Computed values

ordered Sn0.375Si0.625 (I-42m, tetragonal), In on the Sn site (In_Sn) (site 2 of 2), 1/15 substitution by MACE-MPA-0 (machine-learned potential) → ΔE_sub 0.4 eV
tetragonal MnN, In on the Mn site (In_Mn), 1/16 substitution by PBEsol → ΔE_sub 2.9 eV
SrHOCl (P6_3mc, hexagonal), I on the Cl site (I_Cl), 1/8 substitution by HSE06 (remark: doubtful: it includes the strain energy of another functional's geometry) → ΔE_sub 1.3 eV
ZnIn2VO6 (P1, triclinic), F on the O site (F_O) (site 3 of 6), 1/18 substitution by PBEsol → ΔE_sub -0.3 eV
Ba2TiO4 (P2_1/c, monoclinic), Hf on the Ti site (Hf_Ti), 1/4 substitution by r2SCAN (remark: doubtful: two programs disagree under PBEsol) → ΔE_sub 0.3 eV
Ti5Ru4Ga (P4/mmm, tetragonal), Sn on the Ga site (Sn_Ga), 1/4 substitution by r²SCAN+SOC (remark: doubtful: it includes the strain energy of another functional's geometry) → ΔE_sub 1.3 eV
GeAs2Te4 (R-3m), C substituting for As, 1 in 8 by LDA (remark: doubtful: it includes the strain energy of another functional's geometry) → ΔE_sub 3.7 eV
CoCuAl2 (Fm-3m, cubic), Zn on the Cu site (Zn_Cu), 1/8 substitution by HSE06 (remark: doubtful) → ΔE_sub 0.7 eV
MgGeAs2 (I-42d), Ga substituting for Ge, 1 in 8 by PET-MAD-S 1.6+D3(BJ) (machine-learned potential) → ΔE_sub -0.4 eV
TiCoSi (P31m, trigonal), Y on the Ti site (Y_Ti), 1/9 substitution by SCAN+rVV10 (remark: doubtful: it includes the strain energy of another functional's geometry) → ΔE_sub 1.5 eV
NiAu7 (Fm-3m, cubic), Ag on the Au site (Ag_Au) (next to 10 Au and 2 Ni), 1/28 substitution by r²SCAN+SOC → ΔE_sub -0.1 eV
fergusonite YNbO4, In on the Nb site (In_Nb), 1/4 substitution by AM05 (remark: doubtful: it includes the strain energy of another functional's geometry) → ΔE_sub 8.2 eV
Ba2FeNbO6 (Fm-3m, cubic), S on the O site (S_O), 1/24 substitution by PBEsol (remark: not the ground state) → ΔE_sub 3.5 eV
CaSn3S4 (Cmmm, orthorhombic), Br on the S site (Br_S) (next to 2 Ca and 4 Sn), 1/16 substitution by rev-vdW-DF2 (remark: doubtful: it includes the strain energy of another functional's geometry) → ΔE_sub 0.9 eV
SrAgSi (I-4m2, tetragonal), Zn on the Ag site (Zn_Ag), 1/10 substitution by HSE06 → ΔE_sub -0.3 eV
B8 AlP, Ru on the Al site (Ru_Al), 1/18 substitution by SevenNet-l3i5 (machine-learned potential) → ΔE_sub -0.4 eV